[ωB97M-V/SMD//B3LYP-D4 with no outer waters] aqueous conversion of [Al(C6H4O2)(OH)(H2O)3] (octahedral, singlet, ligand bound by 2 phenolic O) to [Al(C6H4O2)(OH)(H2O)2] (trigonal bipyramidal, singlet, ligand bound by 2 phenolic O), balanced by liquid water; ligand, in any protonation state: catecholate (remark: not checked against measurements): standard free energy change ΔG° at 25 °C = -1.5 kJ mol⁻¹
[r2SCAN-D4/SMD//B3LYP-D4 with no outer waters] aqueous conversion of [Sb(C2H6O7P2)(OH)(H2O)] (seesaw, singlet, ligand bound by 2 phosphoryl O, protonated at alcohol O and phosphoryl O ×2) to [Sb(C2H6O7P2)(OH)(H2O)2] (square pyramidal, singlet, ligand bound by 2 phosphoryl O, protonated at alcohol O and phosphoryl O ×2), balanced by liquid water; ligand, in any protonation state: 1-hydroxyethane-1,1-diphosphonate (remark: not checked against measurements): standard free energy change ΔG° at 25 °C = 2.8 kJ mol⁻¹
[r2SCAN-D4/SMD//B3LYP-D4 with no outer waters] aqueous conversion of [Co(C3H4N2)2(H2O)4]²⁺ (octahedral, quartet, ligand bound by 2 ring N, protonated at ring N ×2) to [Co(C3H4N2)2(H2O)3]²⁺ (trigonal bipyramidal, quartet, ligand bound by 2 ring N, protonated at ring N ×2), balanced by liquid water; ligand, in any protonation state: imidazole (remark: not checked against measurements): standard free energy change ΔG° at 25 °C = 16.8 kJ mol⁻¹
[LC-ωPBE-D3(BJ)/SMD//B3LYP-D4 with no outer waters] the aqueous conversion of [Cd(C2H3N3)(H2O)5]²⁺ (octahedral, singlet, ligand bound by 1 ring N, protonated at ring N) to [Cd(C2H3N3)(H2O)4]²⁺ (trigonal bipyramidal, singlet, ligand bound by 1 ring N, protonated at ring N), balanced by liquid water; ligand, in any protonation state: 1,2,4-triazole (remark: not checked against measurements): standard free energy change ΔG° at 25 °C = 1.5 kJ mol⁻¹
[ωB97M-V/SMD//B3LYP-D4 with no outer waters] aqueous conversion of [Fe(NH2OH)2(H2O)4]²⁺ (octahedral, quintet, ligand bound by 2 O on N, protonated at amine N ×2) to [Fe(NH2OH)2(H2O)3]²⁺ (trigonal bipyramidal, quintet, ligand bound by 2 O on N, protonated at amine N ×2), balanced by liquid water; ligand, in any protonation state: hydroxylamine (remark: not checked against measurements): standard free energy change ΔG° at 25 °C = 7.1 kJ mol⁻¹
[ωB97M-V/SMD//B3LYP-D4 with no outer waters] aqueous conversion of [Co(OH)2(H2O)4]⁺ (octahedral, singlet) to [Co(OH)2(H2O)3]⁺ (trigonal bipyramidal, quintet), atom balance closed with H2O(liq) (remark: not checked against measurements): standard free energy change ΔG° at 25 °C = 6.8 kJ mol⁻¹
[LC-ωPBE-D3(BJ)/SMD//B3LYP-D4 with no outer waters] the aqueous conversion of [Co(C2H3O2)(H2O)5]⁺ (octahedral, quartet, ligand bound by 1 carboxyl O) to [Co(C2H3O2)(H2O)3]⁺ (trigonal bipyramidal, quartet, ligand bound by 2 carboxyl O), balanced by liquid water; ligand, in any protonation state: acetate (remark: not checked against measurements): standard free energy change ΔG° at 25 °C = 7.4 kJ mol⁻¹
[ωB97M-V/SMD//B3LYP-D4 with no outer waters] the aqueous conversion of [BiCl2(OH)(H2O)2] (distorted square pyramidal, singlet) to [BiCl2(OH)] (trigonal pyramidal, singlet), balanced by liquid water (remark: not checked against measurements): standard free energy change ΔG° at 25 °C = -3.6 kJ mol⁻¹